Ca2Ga5Al3 (P-4m2) by DFT-r2SCAN => n(Ga 4s) per atom summed over filled states 1.1, mean energy of the filled gallium 4s states measured from the Fermi level -6.81 eV, n(Ga 4p) per atom summed over filled states 2.3, mean energy of the filled gallium 4p states measured from the Fermi level -3.67 eV, n(Al 3p) per atom summed over filled states 2.4, mean energy of the filled aluminum 3p states measured from the Fermi level -3.49 eV
rhombohedral manganese titanium tin oxide Mn2TiSnO6 (#146) by r2SCAN+U => volume per atom 11 Å³ per atom
cubic GdKO6RaW (#216) by DFT-r2SCAN => volume per atom 15 Å³ per atom
trigonal AcO6RhTe (#149) by DFT-r2SCAN => ⟨q_Bader⟩(Rh) 1.41 e, ⟨q_Bader⟩(Ac) 2.44 e, ⟨q_Bader⟩(Te) 3.35 e, ⟨q_Bader⟩(O) -1.20 e
BaCoNiP2 (I-4m2) by DFT-r2SCAN => magnitude of the Co quadrupole coupling constant 34.7 MHz, highest-frequency Co NQR line 7.43 MHz, principal EFG component V_zz at the Ni site -0.29 ×10²¹ V/m², η_Q(Ni) 0.31, magnitude of the Ni quadrupole coupling constant 1.12 MHz, highest-frequency Ni NQR line 0.571 MHz
orthorhombic yttrium platinum silicide YPt2Si (#63) by DFT-r2SCAN => real part of the dielectric function at 633 nm 9.0, imaginary part of the relative permittivity at 633 nm 17
orthorhombic calcium copper silicide Ca2CuSi3 (#69) by DFT-r2SCAN => C44 40.9 GPa, C55 79.9 GPa, C66 40.5 GPa
hexagonal barium osmium nitride Ba3OsN3 (#176) by DFT-r2SCAN (remark: With all its spins parallel, the crystal lies 52 meV per spin above this order in r2SCAN, which is far more than in the model. So its spins don't follow the model, and none of these values can be relied on) => site-averaged Os spin moment (incl. induced contributions) 1.8 Bohr magnetons
K3PbCd2F9 (P-3m1) by r2SCAN+SOC => r2SCAN band gap with spin-orbit coupling 3.65 eV
tetragonal K-Pb compound KPb (#142) by DFT-r2SCAN => n(K 3p) per atom summed over filled states 6.0, VBM-referenced center of mass of the occupied K 3p partial DOS -15.43 eV, n(Pb 6s) per atom summed over filled states 1.7, VBM-referenced center of mass of the occupied Pb 6s partial DOS -7.85 eV, n(Pb 6p) per atom summed over filled states 2.9, VBM-referenced center of mass of the occupied Pb 6p partial DOS -1.27 eV
orthorhombic scandium hafnium nickel germanide ScHf2Ni4Ge4 (#71) by DFT-r2SCAN => modulus of rigidity (G) 94.0 GPa, elastic modulus 236 GPa, ν 0.26, theoretical density 9.47 g/cm^3, modulus of hydrostatic compression 160 GPa, universal anisotropy index A^U 0.06
tetragonal palladium mercury arsenide Pd5HgAs (#123) by DFT-r2SCAN => nearest-neighbour bond length d(Pd–As) 2.49 angstrom, nearest-neighbour bond length d(Pd–Hg) 2.84 angstrom
Ca2CuGa2 (C2/m) by DFT-r2SCAN => imaginary dielectric function ε_2 (interband only) at 0.5 eV 80, imaginary dielectric function ε_2 (interband only) at 0.75 eV 46, imaginary dielectric function ε_2 (interband only) at 1 eV 30, imaginary dielectric function ε_2 (interband only) at 1.25 eV 21, imaginary dielectric function ε_2 (interband only) at 1.5 eV 18, imaginary dielectric function ε_2 (interband only) at 2 eV 15
trigonal N2Sb3Sr9 (#164) by r2SCAN+rVV10 => electron population outside the atomic regions per formula unit 0.82
K4IO6 (R-3c) by DFT-r2SCAN => plasma frequency 0.31 eV, v_F,rms 0.41 ×10⁵ m/s, bulk resistivity × electron mean free path 237 ×10⁻¹⁶ Ω m², ħω_p,min 0.26 eV, maximum Drude plasma frequency 0.33 eV, ρλ product along the best axis 222 ×10⁻¹⁶ Ω m²
Ca4N2HBr (R-3m) by DFT-r2SCAN => nearest-neighbour bond length d(Ca–N) 2.43 angstrom, nearest-neighbour bond length d(Ca–H) 2.67 angstrom, nearest-neighbour bond length d(Ca–Br) 3.07 angstrom
monoclinic C20H12Ag2O4 (#15) by DFT-HSE06 => calculated lowest direct bandgap 3.75 eV, calculated band-gap energy (incl. SOC) 3.70 eV
BaZnSb2 (Pnma) by r2SCAN+rVV10 => n(Sb 5p) per atom summed over filled states 4.2, mean energy of the filled antimony 5p states measured from the Fermi level -2.33 eV
orthorhombic Mg-Hf-Zr compound MgHf2Zr2 (#63) by DFT-r2SCAN => magnitude of the spin contribution to the zirconium magnetic moment in the presence of SOC 0.19 Bohr magnetons, net spin magnetic moment including spin–orbit interaction 0.62 μB per formula unit
monoclinic Pt-Bi compound PtBi3 (#11) by r2SCAN+rVV10 => imaginary dielectric function ε_2 (interband only) at 3 eV 16, imaginary dielectric function ε_2 (interband only) at 5 eV 6.4
TiNbAuAl (Pmmm) by DFT-r2SCAN => product of resistivity and electron mean free path along the least favourable axis 19.3 ×10⁻¹⁶ Ω m²
trigonal calcium scandium ruthenium oxide CaScRuO6 (#163) by DFT-r2SCAN => logarithmic volume derivative of the magnetic moment 0.27, modulus of hydrostatic compression 90.3 GPa
MgAm2VO6 (C2/m) by r2SCAN+U => n(Am 6d) per atom summed over filled states 1.2, VBM-referenced center of mass of the occupied Am 6d partial DOS -4.64 eV, n(Am 5f) per atom summed over filled states 6.2, VBM-referenced center of mass of the occupied Am 5f partial DOS -0.96 eV, n(V 3d) per atom summed over filled states 2.9, VBM-referenced center of mass of the occupied V 3d partial DOS -4.06 eV
rhombohedral Dy-Al compound DyAl3 (#166) by DFT-r2SCAN => ⟨q_Bader⟩(Dy) 1.19 e, ⟨q_Bader⟩(Al) -0.40 e